Simulation summary

Compound & Symmetry & Theory & Density [g/cm³] & Energy above competing phases [meV/atom] & Cohesive energy [eV/atom] \\
\hline
PdK$_{3}$P$_{2}$I & #63 & r2SCAN+rVV10 & 3.28 & 30 & 3.15 \\